crystal & symmetry & system & functional & remark & result & measured \\
\hline
rock-salt SnSb & Fm-3m & - & GGA-PBEsol & doubtful & mean linear thermal expansion coefficient at 300 K 16.87 10⁻⁶/K & SnSb (phase not stated): linear thermal expansion coefficient 15.8 10⁻⁶/K (298 K) \\
VWCO & R3m, no. 160 & - & GGA-PBEsol & - & density of states within about 0.2 eV of the Fermi level 0.521 states/eV per atom; mean Fermi velocity 4.016 10⁵ m/s; Drude plasma energy (mean over directions) 4.896 eV; Drude plasma energy (in the basal plane) 5.852 eV; Drude plasma energy (along c) 1.845 eV; resistivity times mean free path, ρλ (mean over directions) 9.859 10⁻¹⁶ Ω m² & - \\
GaP & - & at 1 GPa & PBE0@PBE & - & calculated smallest direct gap 3.591 eV & GaP (F-43m) at ambient pressure: smallest direct gap 2.88 eV (0 K) \\
fluorite-type LaH2 & - & +3% equibiaxial strain in (001) & DFT-LDA & - & lowest optical phonon at the zone centre (negative if imaginary) 825.8 cm⁻¹ & - \\